Simulation summary

We ran PET-OMat-S (machine-learned potential) on NaZn2Mg2 [I4/mmm] (remark: doubtful: it relaxed to a cell whose proportions differ from the given one's by over 8%; without LO-TO splitting) and found that its maximum zone-center phonon frequency (no LO-TO splitting) is 223 cm⁻¹.